DFT-r2SCAN predicts that MgCuAs [P4/nmm] has a formation energy per atom of -0.4 eV per atom.

r2SCAN+rVV10 predicts that tetragonal Ba₂S₆Th [P4₂/nmc] has a formation energy per atom of -1.9 eV per atom.